compound  space group  method  remark  result
orthorhombic IrCuAl2  Cmme, #67  DFT-PBEsol  doubtful  λep 0.227; electron mean free path (EMFP) at room temperature 50.54 nm
TiTaSi2  Immm  DFT-PBEsol  doubtful  λep 0.712
B2 PdCu  Pm-3m  DFT-r2SCAN  -  λep 0.100; electron mean free path (EMFP) at room temperature 34.47 nm
orthorhombic ZrTa3B4  Pmm2, #25  DFT-r2SCAN  -  λep 0.253; electron mean free path (EMFP) at room temperature 12.78 nm